Computed values

Formula & System & Theory & Remark & Result \\
\hline
Pt(001) on HfGeO4(001) (scheelite structure) & - & r2SCAN+rVV10 with HSE06 band edges & - & electron injection barrier 2.42 eV \\
SrSnO$_{3}$/BaTi$_{0.25}$Zr$_{0.75}$O$_{3}$ heterojunction, coherently strained to (001)-oriented LaInO$_{3}$ & - & a dielectric-dependent hybrid+SOC & this method failed a lab check: barrier for electrons & conduction band offset of BaTi0.25Zr0.75O3 with respect to SrSnO3 0.749 eV \\
Ti$_{2}$AlN(0001)/Cu$_{2}$O(111) stack & - & r2SCAN+rVV10 & - & minimum atom–atom distance between film and substrate 1.96 Å; interface dipole Δ 0.43 eV \\
SiO$_{2}$(001) [I-42d]/Ni(100) stack & - & r2SCAN+rVV10 & an idealized interface; this method failed its lab check & inverse interfacial capacitance density at fixed ionic positions -4.4 m²/F; interface contribution to EOT (frozen ions) -1.5 Å \\
Ta$_{2}$Ni/Cd$_{2}$SeTe(001) contact & - & r2SCAN with HSE06 band edges & this method failed its lab check & electron injection barrier 0.06 eV; hole injection barrier 1.04 eV \\
Te substituting for Si at the NiSi(100)/Si(111) interface & 1.3×10¹⁴ atoms/cm² & DFT-r2SCAN & the contact is strongly strained; the reference site may not be converged; an idealized interface; this method failed its lab check & energy of segregation from the silicon interior to the interface -1.48 eV; bulk-to-interface segregation energy ΔE$_{seg}$ (NiSi bulk reference) -1.29 eV; transfer energy from bulk Si to bulk NiSi -0.19 eV \\
C2/m Ta2Te3(20-1) on 4H SiC(11-20) & - & r2SCAN+rVV10 & - & minimum atom–atom distance between film and substrate 2.79 Å; interface dipole Δ -0.40 eV \\
crystalline Pt$_{3}$Ti electrode on amorphous HfO$_{2}$ & - & r2SCAN with HSE06 band edges & a learned potential made the glass; doubtful & hole injection barrier 3.433 eV \\
Cs$_{2}$TeBr$_{6}$(111)/hexagonal BN(0001) stack & - & r2SCAN+rVV10 & - & interfacial work of separation 0.28 J/m2; minimum atom–atom distance between film and substrate 3.45 Å; interface dipole Δ 0.15 eV \\
InSb$_{0.1875}$P$_{0.8125}$/In$_{0.25}$Ga$_{0.75}$P$_{0.125}$Sb$_{0.875}$ heterojunction, coherently strained to (001)-oriented GaSb & - & HSE06+SOC & - & conduction band offset of In0.25Ga0.75P0.125Sb0.875 with respect to InSb0.1875P0.8125 0.338 eV; valence band offset of InSb0.1875P0.8125 with respect to In0.25Ga0.75P0.125Sb0.875 -0.544 eV; calculated band gap of InSb0.1875P0.8125 0.658 eV; calculated band gap of In$_{0.25}$Ga$_{0.75}$P$_{0.125}$Sb$_{0.875}$ 0.452 eV \\
ZnSiO$_{3}$(110)/KF(100) interface & - & r2SCAN+rVV10 with HSE06 band edges & - & valence band offset of ZnSiO$_{3}$ with respect to KF 0.78 eV; conduction band offset of ZnSiO$_{3}$ with respect to KF -2.07 eV \\
HfTe$_{2}$(0001)/SnO$_{2}$(110) stack & - & r2SCAN+rVV10 & this method failed a lab check: work of separation & interfacial work of separation 0.41 J/m2 \\